Y2Sc4Sn3O2 (yttrium scandium tin oxide) (I4/mmm), (1 0 1) surface, 12.8 Å film
functional: r2SCAN+D3(BJ)
E_vac − EF: 2.93 eV

CaCo2SiP (I4mm), Fe substituting for Co, 1 in 10
functional: DFT (r2SCAN)
energy of substitution: 0.36 eV

Au3Cu intermetallic (Pm-3m), Rh at the Au position, 1 in 24
functional: DFT (r2SCAN)
remark: doubtful
energy of substitution: 0.10 eV

Cr4N (chromium nitride) (Fdd2), (0 1 0) surface, 9.2 Å film
functional: HISS
DOS within ~0.2 eV of EF: 0.368 states/eV per atom

Fe2Co2Ni intermetallic (I4mm), (1 0 0) surface, 3.7 Å film
functional: hybrid DFT (HSE06)
remark: doubtful: the run may have ended in a false, metastable or unconverged electronic or spin state
total magnetic moment per atom: 2.20 μB per atom

IrRhCo2 (I-4m2), (100) surface, 7.2 Å film
functional: HSEsol
remark: doubtful: it includes the strain energy of another functional's geometry
surface energy per unit area: 2.20 J/m²

CaV2O6 (calcium vanadium oxide) (C2/m), Cr at the vanadium position, 25% Cr
functional: hybrid DFT (HSE06)
calculated energy separation between the highest filled and lowest empty states: 3.226 eV
total spin moment per cell: 1 μ_B
highest spin magnetic moment among all atomic sites: 0.854 μ_B

W3MoS4Se2Te2 (P3m1), neutral antisite Mo on the Se sublattice (site 2 of 2), 36-atom cell
functional: DFT (r2SCAN)
remark: doubtful: the moment doesn't fit the electron count, so bands are partly filled on this k-mesh
total spin moment per cell: 1.695 μ_B
highest spin magnetic moment among all atomic sites: 1.522 μ_B

SnPO3F (P21/c)
functional: rVV10
formation energy from the elements: -2.17 eV/atom

HfGeSiN4 (I212121), neutral antisite Ge on the Si sublattice, 28-atom cell, from the pure elements
functional: hybrid DFT (HSE06)
remark: doubtful: it includes the strain energy of another functional's geometry
E_f: 2.64 eV

CuGe3As4 (Pmn21), (0 1 0) surface, 13.3 Å film
functional: DFT (r2SCAN)
DOS within ~0.2 eV of EF: 0.353 states/eV per atom

TaNbSn intermetallic (I4mm)
functional: DFT (PBEsol)
atomic volume: 18.7 Å^3/atom